{"compound": "Co4Ni", "space_group": "Immm", "method": "LDA+SOC", "net spin moment [μB per atom]": 1.39}
{"compound": "rhombohedral GaLaO3", "system": "-1% strain applied along the [0001] axis", "method": "DFT (r2SCAN)", "unit-cell edge length a [angstrom]": 5.553, "lattice parameter c [angstrom]": 13.22, "mass density [g/cm^3]": 7.242, "mean nearest-neighbor separation [angstrom]": 2.066, "shortest bond length from Ga to its first coordination sphere [angstrom]": 1.977, "maximum first-shell bond length around gallium [angstrom]": 1.977, "measured": "unstrained GaLaO3 (high-temperature, LaAlO3 type, R-3c): a = 5.579, c = 13.54 Å (high-temperature phase, hexagonal axes); unstrained GaLaO3 (perovskite, Pnma): density = 7.208 g/cm³ (from unit-cell volume)"}
{"compound": "ordered Mg0.75Hg0.25S", "space_group": "#215", "system": "at p = 3 GPa", "method": "DFT (r2SCAN)", "lowest optical phonon frequency at Γ (imaginary shown as negative) [cm-1]": 50.40, "mean phonon thermal conductivity κ_ph at a temperature of 300 K [W/(m·K)]": 4.602, "lattice thermal conductivity (κ_xx + κ_yy + κ_zz)/3 at room temperature with one isotope per element [W/(m·K)]": 4.686}
{"compound": "lanthanum cobalt antimonide (La3CoSb)", "space_group": "#221", "method": "SCAN", "E_form [eV/atom]": -0.59}